DFT results

We ran r2SCAN meta-GGA on H on O's site in HfO2 [Pca21] (on the 4a site with 4 Hf + 3 O neighbours at a mean 2.33 Å) (remark: this charge state isn't settled) and found that its hydrogen Bader net charge at a total defect charge of -3 is -0.70 e.